1. Li4PbSnO6 in C2: r²SCAN energy above the hull (EAH) 10 meV/atom, cohesive energy 4.26 eV per atom, D_calc 5.98 g/cm3, formation energy E_f calculated with spin–orbit coupling (SOC) -1.791 eV per atom
2. ZnTi in Pmma, orthorhombic: r²SCAN relative change in magnetic moment per unit volumetric strain, (dM/M)/(dV/V) 0.71, bulk modulus B 113 GPa